DFT results

Ti₃AlO in No. 63 by r²SCAN -> formation energy -1.39 eV/atom
Th₄B₂C₄O in No. 12 by r²SCAN -> root-mean-square Fermi velocity 3.32 10⁵ m/s, plasma frequency along a 2.23 eV, plasma frequency along b 2.22 eV, plasma frequency along c 1.71 eV
La₂ZnNiO₆ in No. 148 by r²SCAN -> volume 11.5 Å³/atom
LiNbO3-type FeInO₃, temperature: 300 by Boltzmann equation in r2SCAN (remark: without scattering by spins) -> mean lattice thermal conductivity in r2SCAN at 300 K 10.91 W/(m K), lattice thermal conductivity in its worst direction at 300 K by the Boltzmann equation in r2SCAN 10.73 W/(m K), ratio of the best direction's lattice thermal conductivity to the worst's at 300 K by the Boltzmann equation in r2SCAN 1.03
wurtzite-derived Mg₂SbN₃ by an optimally tuned hybrid with spin-orbit coupling -> computed band gap 3.11 eV
Mg₂Mo₃O₈ in No. 186 by r2SCANh -> formation energy -2.42 eV/atom
MgZn₄Te₅ in No. 156 by r2SCAN+rVV10 -> volume 29.1 Å³/atom
Zr₆P₂N in No. 12 by r²SCAN -> magnetic moment 0.00 μB/atom
L12 TiRh₃ by r²SCAN -> density 10.62 g/cm³, energy above competing phases -58 meV/atom, cohesive energy 5.92 eV/atom, states at Fermi level 0.83 per eV per atom [measured: density = 10.51 g/cm³]
ScInTe₃ in No. 62, (0 0 1) face by r²SCAN -> surface energy 0.10 J/m2
Ag₂CuAsS₄ in No. 31 by r²SCAN -> formation energy -0.18 eV/atom
CuIn₂PS₂ in No. 119 by r2SCAN with independent particles and HSE06's gap, at long wavelengths -> long-wave birefringence by independent particles 0.131, long-wave refractive index by independent particles 2.91